Simulation summary

[PBEsol] hexagonal LuNiAs (space group P63/mmc, hexagonal): volume per atom = 17 A^3/atom
[optB88-vdW] WRu3Ga2 (space group P4/mmm): mean density of states in a window of roughly ±0.4 eV centred on EF = 0.575 states/eV per atom
[MACE-MPA-0 (machine-learned potential)] orthorhombic Fe6Ga3Al2V (space group Immm, orthorhombic): G_VRH = 77.27 GPa, Hill Young's modulus EH = 198.6 GPa, Γ-point frequency of the computational cell's topmost phonon branch = 321.9 cm⁻¹, mixing enthalpy with respect to Fm-3m Fe2GaAl and Fm-3m Fe2GaV = -0.354 meV per atom, ν_VRH = 0.285, polycrystalline longitudinal sound velocity = 5.876 km/s
[SCAN] cubic HfAuCuZn (space group F-43m, cubic): volume per atom = 16 A^3/atom
[HSE06+D3(BJ)] LuBrI2 (space group P21/m): softest optical mode frequency at q = 0 (negative if unstable) = 38.88 cm⁻¹
[r2SCAN+rVV10] 2H-TaTe2 (space group P63/mmc): heat of formation = -0.4 eV atom⁻¹
[r2SCANh] rhombohedral rubidium niobate (space group R3m, rhombohedral): calculated Eg = 3.6 eV
[r2SCAN] rhombohedral Be3Cd2Zn2Se7 (space group R3m, rhombohedral): direction-averaged hole mass mh (harmonic mean) = 0.542 mₑ
[PBEsol] rhombohedral SrAlInSnO6 (space group R3, rhombohedral), (11-20)-plane biaxial strain: +2%, cell clamped out of plane: softest optical mode frequency at q = 0 (negative if unstable) = 91.04 cm⁻¹, average high-frequency dielectric constant = 3.489, n∞ (orientational average) = 1.868
[PBEsol] orthorhombic Ca3PI3 (space group Pmm2, orthorhombic): direction-averaged hole mass mh (harmonic mean) = 1.144 mₑ
[rVV10] TeSe2 (space group C2) (remark: doubtful: it relaxed to a cell whose proportions differ from the given one's by over 8%): heat of formation = 0.0 eV atom⁻¹
[LDA] Sc2ZnAl3 (space group R-3m): volume per atom = 17 A^3/atom